Simulation summary

- cadmium germanium nitride in I4̄2d: HSE06 calculated minimum direct band gap 2.047 eV
- CdHg₄S₂Se₃ in I4̄m2, (100)-oriented surface, 4.3 Å film: LDA conduction band minimum below the vacuum level 4.2 eV
- HfIr₅Al₄ in P4/mmm, (110)-oriented surface, 4.2 Å film: r2SCAN mean nearest-neighbour (NN) spacing 2.606 angstrom, vertical distance between the film's topmost and bottommost nuclei 2.429 angstrom, shortest interatomic distance 2.577 angstrom
- RuIr₃ in R3̄m, (112̄0)-oriented surface, 6.7 Å film: LDA mean density of states in a window of roughly ±0.2 eV centred on EF 1.419 states/eV per atom
- MnFe2Ni3 in Amm2, (110) surface, 7.4 Å film: PET-OMat-S (machine-learned potential) surface energy γ 2.4 J m-2
- SrMg₅Bi₄ in P3̄m1, Lu_{Sr} defect, 1 in 4: HSE06 calculated E_LUMO − E_HOMO 0.000 eV
- ordered Cd₀.₂₅Zn₀.₇₅Se in P4̄m2, Sb_{Se} defect (next to 4 Zn), 1 in 16: r2SCAN (remark: doubtful: the k-mesh, or the interpolation on it, may be too coarse) total spin moment ms of the cell 0.333 Bohr magnetons, maximum atom-resolved spin moment 0.085 Bohr magnetons
- CaGa₂As₂O₇ in R32: DD-r2SCANH calculated Eg 6.7 eV
- SrPd₃CuB in P6/mmm, neutral v_{Pd} defect, 36-atom cell: BEEF-vdW mean density of states in a window of roughly ±0.4 eV centred on EF 0.320 states/eV per atom
- Ta₂Pt₉Ag in P4/mmm, neutral v_{Pt} defect (site 2 of 4), 24-atom cell: r2SCAN mean density of states in a window of roughly ±0.4 eV centred on EF 0.389 states/eV per atom
- TiVB₂ in Pm: PBEsol (remark: doubtful: it relaxed to a cell whose proportions differ from the given one's by over 8%) volume 10 A^3/atom
- Al₂Se₂Te in I4₁md: B1WC volume 28 A^3/atom
- ZrSnTe₄ in Cmc2₁: HSE12 calculated Eg 0.8 eV
- LaB₄C₄ in P6̄m2: PBEsol formation enthalpy -0.1 eV atom⁻¹
- scandium monoantimonide in P6₃/mmc, neutral v_{Sb} defect (site 1 of 2), 32-atom cell: r2SCAN mean outward relaxation of the nearest neighbours around the defect 0.018 angstrom, greatest distance moved by any host atom 0.035 angstrom
- HfWAg in P4/nmm: PET-OMat-S (machine-learned potential) volume 18 A^3/atom
- ZrCu2Zn in Fm-3m, (110) surface, 6.5 Å film: WC (remark: doubtful: it includes the strain energy of another functional's geometry) surface energy γ 2.2 J m-2
- Co₇Ni₂ in P3̄1m: mBEEF mean density of states in a window of roughly ±0.4 eV centred on EF 0.890 states/eV per atom, spin polarisation in the vicinity of the Fermi level -67.78 %, maximum atom-resolved spin moment 1.946 Bohr magnetons
- Ca3PbCu4As4F4 in I4mm: MS-PBEl calculated Eg 0.0 eV
- Y₆RuI₁₀ in P1̄: CAM-B3LYP (remark: doubtful) calculated largest spacing between adjacent energy levels near the Fermi level 3.401 eV
- Hf₂NiCu₃Ga₂ in P3m1, (112̄0)-oriented surface, 4.1 Å film: HSEsol (remark: doubtful: it includes the strain energy of another functional's geometry) surface energy γ 1.9 J m-2
- Ta₃Nb₄ in I4/mmm, Mo_{Ta} defect (site 1 of 2), 1 in 15: HSE06 mean density of states in a window of roughly ±0.4 eV centred on EF 1.101 states/eV per atom
- Cs2NbCl4Br2 in I4/mmm: vdW-DF-cx mean density of states in a window of roughly ±0.4 eV centred on EF 0.785 states/eV per atom, G_VRH 10.99 GPa, Young's modulus E in the Hill approximation 27.69 GPa, elastic tensor component C11 35.08 GPa, elastic tensor component C12 8.49 GPa, elastic tensor component C13 14.42 GPa
- La7RuPt4 in Cm, neutral Pt-on-La antisite (site 6 of 7), 36-atom cell, from the pure elements: PBEsol formation energy 1.3 eV
- α-Ga4GeO8 in C2/m: PBEsol calculated largest spacing between adjacent energy levels near the Fermi level 2.266 eV, calculated E_LUMO − E_HOMO 2.266 eV
- Ca₂MgAg₃ in P3̄m1, Ta_{Ca} defect (site 2 of 3), 1 in 12: r2SCAN substitutional energy 2.3 eV
- PdNF in P1̄, O_{F} defect, 1 in 12: HSE06 (remark: doubtful: it includes the strain energy of another functional's geometry) substitutional energy 2.3 eV
- MgCdSe2 in Pmc21, Zn substituting for Cd, 1 in 8: r2SCAN lattice parameter a 4.262 angstrom, lattice parameter b 7.356 angstrom, unit-cell edge length c 6.926 angstrom, average distance from the dopant site to its 4 nearest neighbors 2.482 angstrom, change in cell volume per atom -1.446 %
- Cu₃SbSe₄ in Pmn2₁, Te_{Se} defect (site 1 of 3), 1 in 16: r2SCAN+SOC mean density of states in a window of roughly ±0.4 eV centred on EF 0.349 states/eV per atom
- Ti₂As in I4/mmm, (001)-oriented surface, 7.0 Å film: PBEsol+DMFT maximum PM-phase persistent d-shell moment 0.512 Bohr magnetons, largest instantaneous d-shell magnetic moment 1.730 Bohr magnetons, mass enhancement m*/m 1.476
- SrPtH4 in Immm, (001) surface, 3.5 Å film: vdW-DF3-opt1 VBM depth below vacuum 6.0 eV
- Be₅Zn₅S₈Te₂ in Cm, Cu_{Zn} defect (site 3 of 5), 1 in 10: HSE06 (remark: doubtful) total spin moment ms of the cell 0.000 Bohr magnetons, maximum atom-resolved spin moment 0.197 Bohr magnetons